Within HSE06+SOC, electrons in BaBi2O4 in R-3m is found to have a thermopower at 900 K for a doping level of 1e+18 cm⁻³ of -806 μV K⁻¹, a thermopower at 900 K for a doping level of 1e+19 cm⁻³ of -608 μV K⁻¹, a thermopower at 900 K for a doping level of 1e+20 cm⁻³ of -409 μV K⁻¹ and a thermopower at 900 K for a doping level of 1e+21 cm⁻³ of -209 μV K⁻¹.